Computed values

We ran r2SCAN on tetragonal Rh2MgSi (P4/mmm) and found that its Rh-4d N(EF) per eV per Rh atom is 0.48 and its Si-3p N(EF) per eV per Si atom is 0.23.
We ran r2SCAN on orthorhombic W5NbTa6 (Immm) and found that its Ta-5d N(EF) per eV per Ta atom is 0.60, its Nb-4d N(EF) per eV per Nb atom is 1.22 and its W-5d N(EF) per eV per W atom is 0.76.
We ran r2SCAN on ZrPd7Sb2 (I4/mmm) and found that its Zr-4d N(EF) per eV per Zr atom is 0.19, its Pd-4d N(EF) per eV per Pd atom is 0.20, its Sb-5s N(EF) per eV per Sb atom is 0.030 and its Sb-5p N(EF) per eV per Sb atom is 0.54.
When hexagonal Ag3Ca5 (P63/mcm) is calculated with r2SCAN, the Ca-3d N(EF) per eV per Ca atom is 0.49 and the Ag-4d N(EF) per eV per Ag atom is 0.024.
We ran r2SCAN on rhombohedral SnAuMg4 (R-3m) and found that its Au-5d N(EF) per eV per Au atom is 0.023, its Sn-5s N(EF) per eV per Sn atom is 0.032 and its Sn-5p N(EF) per eV per Sn atom is 0.63.
When orthorhombic In4RhYb (Pmma) is calculated with r2SCAN, the Yb-5d N(EF) per eV per Yb atom is 0.22, the Yb-4f N(EF) per eV per Yb atom is 1.19, the Rh-4d N(EF) per eV per Rh atom is 0.20, the In-5s N(EF) per eV per In atom is 0.022 and the In-5p N(EF) per eV per In atom is 0.17.
When orthorhombic Pt2NiY2 (Immm) is calculated with r2SCAN, the Y-4d N(EF) per eV per Y atom is 0.85, the Ni-3d N(EF) per eV per Ni atom is 0.97 and the Pt-5d N(EF) per eV per Pt atom is 0.26.
When monoclinic CeLa2N3 (C2/c) is calculated with r2SCAN, the La-5d N(EF) per eV per La atom is 0.32, the La-4f N(EF) per eV per La atom is 0.035, the Ce-5d N(EF) per eV per Ce atom is 0.18, the Ce-4f N(EF) per eV per Ce atom is 2.41 and the N-2p N(EF) per eV per N atom is 0.036.
When La3ZnIn3 (C2/m) is calculated with r2SCAN, the La-5d N(EF) per eV per La atom is 0.83, the La-4f N(EF) per eV per La atom is 0.064, the Zn-3d N(EF) per eV per Zn atom is 0.008, the In-5s N(EF) per eV per In atom is 0.016 and the In-5p N(EF) per eV per In atom is 0.31.
When cubic InNi4Sr (F-43m) is calculated with r2SCAN, the Sr-4d N(EF) per eV per Sr atom is 0.12, the Ni-3d N(EF) per eV per Ni atom is 0.58, the In-5s N(EF) per eV per In atom is 0.074 and the In-5p N(EF) per eV per In atom is 0.16.
We ran r2SCAN on rhombohedral CrV3 (R-3m) and found that its V-3d N(EF) per eV per V atom is 0.69 and its Cr-3d N(EF) per eV per Cr atom is 0.52.
When orthorhombic YbPrSe3 (Cmcm) is calculated with r²SCAN+rVV10, the Pr-5d N(EF) per eV per Pr atom is 0.015, the Yb-5d N(EF) per eV per Yb atom is 0.018, the Yb-4f N(EF) per eV per Yb atom is 1.11 and the Se-4p N(EF) per eV per Se atom is 0.11.
When triclinic Ga9MgLa10O30 (P-1) is calculated with r2SCAN, the La-5d N(EF) per eV per La atom is 0.032, the La-4f N(EF) per eV per La atom is 0.013, the Ga-4s N(EF) per eV per Ga atom is 0.001, the Ga-4p N(EF) per eV per Ga atom is 0.004 and the O-2p N(EF) per eV per O atom is 0.55.
When orthorhombic Zn5AuCa (Pnma) is calculated with r2SCAN, the Ca-3d N(EF) per eV per Ca atom is 0.26, the Au-5d N(EF) per eV per Au atom is 0.029 and the Zn-3d N(EF) per eV per Zn atom is 0.003.
We ran r2SCAN on tetragonal Sn2SrBa2 (P4/mbm) and found that its Ba-5d N(EF) per eV per Ba atom is 0.69, its Sr-4d N(EF) per eV per Sr atom is 0.55, its Sn-5s N(EF) per eV per Sn atom is 0.007 and its Sn-5p N(EF) per eV per Sn atom is 0.95.
When triclinic Bi3In2Mg2 (P-1) is calculated with r²SCAN+rVV10, the In-5s N(EF) per eV per In atom is 0.15, the In-5p N(EF) per eV per In atom is 0.18, the Bi-6s N(EF) per eV per Bi atom is 0.023 and the Bi-6p N(EF) per eV per Bi atom is 0.32.
When monoclinic Ba3AsAt2 (C2/m) is calculated with r²SCAN+rVV10, the Ba-5d N(EF) per eV per Ba atom is 0.81, the As-4s N(EF) per eV per As atom is 0.013, the As-4p N(EF) per eV per As atom is 0.057 and the At-6p N(EF) per eV per At atom is 0.034.
When V3Cr2Ru3 (Immm) is calculated with r2SCAN, the V-3d N(EF) per eV per V atom is 1.00, the Cr-3d N(EF) per eV per Cr atom is 0.50 and the Ru-4d N(EF) per eV per Ru atom is 0.56.
When Ni2PtAl3 (P-3m1) is calculated with r2SCAN, the Ni-3d N(EF) per eV per Ni atom is 0.49, the Pt-5d N(EF) per eV per Pt atom is 0.24 and the Al-3p N(EF) per eV per Al atom is 0.23.
When SrRh2Zn5 (Immm) is calculated with r2SCAN, the Sr-4d N(EF) per eV per Sr atom is 0.49, the Rh-4d N(EF) per eV per Rh atom is 0.38 and the Zn-3d N(EF) per eV per Zn atom is 0.008.
We ran r2SCAN on rhombohedral InAg4Mg3 (R-3m) and found that its Ag-4d N(EF) per eV per Ag atom is 0.028, its In-5s N(EF) per eV per In atom is 0.071 and its In-5p N(EF) per eV per In atom is 0.42.
We ran r2SCAN on orthorhombic Cu2PtMg6 (Immm) and found that its Pt-5d N(EF) per eV per Pt atom is 0.19 and its Cu-3d N(EF) per eV per Cu atom is 0.061.
When W2Co5Rh (Amm2) is calculated with r2SCAN, the W-5d N(EF) per eV per W atom is 0.33, the Co-3d N(EF) per eV per Co atom is 0.61 and the Rh-4d N(EF) per eV per Rh atom is 0.39.
When tetragonal Zn12Sm (I4/mmm) is calculated with r2SCAN, the Sm-5d N(EF) per eV per Sm atom is 0.52 and the Zn-3d N(EF) per eV per Zn atom is 0.005.
We ran r2SCAN on orthorhombic Sc4SnCBi (Cmcm) and found that its Sc-3d N(EF) per eV per Sc atom is 1.14, its Sn-5s N(EF) per eV per Sn atom is 0.008, its Sn-5p N(EF) per eV per Sn atom is 0.087, its C-2p N(EF) per eV per C atom is 0.036, its Bi-6s N(EF) per eV per Bi atom is 0.006 and its Bi-6p N(EF) per eV per Bi atom is 0.048.
When SrMnPdAs2 (I-4m2) is calculated with r2SCAN, the Sr-4d N(EF) per eV per Sr atom is 0.19, the Mn-3d N(EF) per eV per Mn atom is 0.36, the Pd-4d N(EF) per eV per Pd atom is 0.36, the As-4s N(EF) per eV per As atom is 0.027 and the As-4p N(EF) per eV per As atom is 0.44.
When monoclinic IrRhP6 (C2/m) is calculated with r2SCAN, the Rh-4d N(EF) per eV per Rh atom is 0.022, the Ir-5d N(EF) per eV per Ir atom is 0.014 and the P-3p N(EF) per eV per P atom is 0.006.
We ran r2SCAN on orthorhombic Ti6SiN4 (Cmcm) and found that its Ti-3d N(EF) per eV per Ti atom is 0.86, its Si-3p N(EF) per eV per Si atom is 0.18 and its N-2p N(EF) per eV per N atom is 0.099.
When hexagonal ZnCu3 (P63/mmc) is calculated with r2SCAN, the Cu-3d N(EF) per eV per Cu atom is 0.079 and the Zn-3d N(EF) per eV per Zn atom is 0.006.
We ran r2SCAN on TaNbW (C2/m) and found that its Ta-5d N(EF) per eV per Ta atom is 0.77, its Nb-4d N(EF) per eV per Nb atom is 0.76 and its W-5d N(EF) per eV per W atom is 0.85.
When tetragonal BiPd9Sb2 (P4/mmm) is calculated with r2SCAN, the Pd-4d N(EF) per eV per Pd atom is 0.69, the Bi-6s N(EF) per eV per Bi atom is 0.069, the Bi-6p N(EF) per eV per Bi atom is 1.13, the Sb-5s N(EF) per eV per Sb atom is 0.058 and the Sb-5p N(EF) per eV per Sb atom is 1.06.
We ran r²SCAN+rVV10 on rhombohedral Ge2Se3 (R-3m) and found that its Ge-4s N(EF) per eV per Ge atom is 0.30, its Ge-4p N(EF) per eV per Ge atom is 0.088 and its Se-4p N(EF) per eV per Se atom is 0.44.